First-principles data

We ran PBE+D3(BJ) on a neutral Te-on-Pb antisite (TePb) in PbZnSeTe (R3m) (28-atom host supercell) and found that its mean radial displacement of the defect's first coordination shell (positive outward) is -0.084 angstrom and its maximum host-atom displacement is 1.045 angstrom.
We ran GGA-PBEsol on L12 Ni3Fe (Pm-3m) and found that its cell parameter a is 3.487 angstrom, its mass density is 9.086 g/cm3, its avg. NN distance r_NN is 2.465 angstrom and its shortest interatomic contact is 2.465 angstrom. In the lab, it shows a = 3.545 Å (AuCu3 I type (L1_2)).
When the beta-cristobalite silica(110) surface (I-42d) (12.5 Å thick film) is calculated with r²SCAN, the IP is 8.5 eV. In the lab, SiO2 (amorphous) shows an ionisation energy of 9.4 eV.
We ran GGA-PBE on Mg3ZnO4 (Amm2) and found that its orientationally averaged electronic relative permittivity ε_r,∞ is 3.222.
When the ferroelectric lithium tantalate(11-20) surface (R3c) (7.7 Å thick film) is calculated with GGA-PBEsol, the conduction band minimum below the vacuum level is 3.9 eV.
We ran DFT-LDA on the w-boron nitride(11-20) surface (P63mc) (3.8 Å thick film) (remark: doubtful: it includes the strain energy of another functional's geometry) and found that its specific surface energy is 3.1 J m-2.
We ran GGA-PBEsol on Ta substituting for Cr in CrO3 (Ama2) (12.5% Ta) and found that its net spin magnetisation per cell is 1 μ_B and its largest on-site spin moment is 0.684 μ_B.
We ran PBE+D3(BJ) on substitutional Ta on the W site (TaW) (site 1 of 2) in WMoS3Se (P3m1) (substitution level 1/6) and found that its theoretical HOMO-LUMO gap is 0.000 eV.